wurtzite gallium(III) nitride (P6_3mc), H–S defect pair (H_i–S_N), spin-polarized, total moment 0 μB at charge state +2 and 1 μB at charge state +1; HSE (remark: one charge is never the lowest (negative U); the pair isn't bound at some charges; such barriers missed their lab check, and real ones can be far lower); classical hole capture barrier at charge +1 from the configuration coordinate diagram 1.72 eV
diamond cubic silicon, In–Ga defect pair (InSi–GaSi), spin-polarized, total moment 0 μB at charge state 0 and 1 μB at charge state -1; r²SCAN (remark: from an extrapolated curve; such barriers missed their lab check, and real ones can be far lower); classical electron-capture energy barrier from the crossing of the configuration-coordinate curves, initial charge 0 0.04 eV
HfO2 (Pca21), W on Hf's site, net spin 0 μB at charge -4 and 1 μB at charge -5; r²SCAN (remark: one charge is never the lowest (negative U); an unsure charge correction; one charge would lose its carrier to a band; such barriers missed their lab check, and real ones can be far lower); classical electron-capture energy barrier from the crossing of the configuration-coordinate curves, initial charge -4 0.24 eV
4H-silicon carbide, vanadium-on-Si substitution paired with a Ga-on-Si substitution, Si_h–Si_k site pair, M(q = -1) = 1 μ_B, M(q = -2) = 2 μ_B; r²SCAN (remark: the pair isn't bound at some charges; such barriers missed their lab check, and real ones can be far lower); classical electron-capture energy barrier from the crossing of the configuration-coordinate curves, initial charge -1 0.01 eV; electron capture barrier from Marcus theory (initial charge state -1) 0.01 eV
w-aluminum nitride, Tc-on-Al substitution (TcAl), total spin moment of 4 μB in the 0 charge state and 5 μB in the -1 charge state, with a metastable structure in the 0 charge state; HSE (remark: from an extrapolated curve; such barriers missed their lab check, and real ones can be far lower); classical hole capture barrier at charge -1 from the configuration coordinate diagram 2.16 eV
beta-gallia (C2/m), Os-on-Ga substitution (OsGa), at the Ga site with 6 O neighbors (average distance 2.00 Å), spin moment 2 μB in the +1 charge state and 1 μB in the 0 charge state; HSE (remark: such barriers missed their lab check, and real ones can be far lower); classical electron-capture energy barrier from the crossing of the configuration-coordinate curves, initial charge +1 0.00 eV; electron capture barrier from Marcus theory (initial charge state +1) 0.00 eV
alpha-Al2O3 (R-3c), La on Al's site next to a vacancy of O, net spin 0 μB at charge +2 and 1 μB at charge +1, in a metastable form at charge +2; HISS (remark: such barriers missed their lab check, and real ones can be far lower); classical electron-capture energy barrier from the crossing of the configuration-coordinate curves, initial charge +2 2.14 eV; electron capture barrier from Marcus theory (initial charge state +2) 1.89 eV; classical hole capture barrier at charge +1 from the configuration coordinate diagram 1.59 eV; non-radiative hole-capture barrier by Marcus theory, starting from charge state +1 1.49 eV
zincblende Si0.5Ge0.5 (F-43m), Au-on-Si substitution (AuSi), alloy with ordered site occupancy, spin-only moment 2 μ_B at charge state +1, 1 μ_B at charge state 0; HSE (remark: the spin is unsure; a lower electronic state was found; from an extrapolated curve; such barriers missed their lab check, and real ones can be far lower); classical hole capture barrier at charge 0 from the configuration coordinate diagram 0.01 eV
HfZrO4 (Pc), Ta on Hf's site, net spin 1 μB at charge 0 and 2 μB at charge -1; HISS (remark: such barriers missed their lab check, and real ones can be far lower); classical electron-capture energy barrier from the crossing of the configuration-coordinate curves, initial charge 0 0.01 eV; electron capture barrier from Marcus theory (initial charge state 0) 0.01 eV
zinc-blende GaAs (F-43m), Se on As's site next to a vacancy of As, net spin 0 μB at charge +2 and 1 μB at charge +1; r²SCAN (remark: one charge is never the lowest (negative U); the pair isn't bound at some charges; the carrier changes its orbital on the way; one vibration describes it poorly; from an extrapolated curve; such barriers missed their lab check, and real ones can be far lower); classical electron-capture energy barrier from the crossing of the configuration-coordinate curves, initial charge +2 0.00 eV
cubic diamond (carbon), substitutional Mg impurity (MgC), spin-polarized, total moment 3 μB at charge state +1 and 2 μB at charge state 0; r²SCAN (remark: the carrier changes its orbital on the way; such barriers missed their lab check, and real ones can be far lower); classical hole capture barrier at charge 0 from the configuration coordinate diagram 1.27 eV
β-Si3N4 (P63/m), C on Si's site next to a vacancy of N, on the N site with 3 Si neighbours at a mean 1.73 Å, net spin 0 μB at charge +1 and 1 μB at charge 0; HISS (remark: such barriers missed their lab check, and real ones can be far lower); classical hole capture barrier at charge 0 from the configuration coordinate diagram 1.17 eV; non-radiative hole-capture barrier by Marcus theory, starting from charge state 0 1.32 eV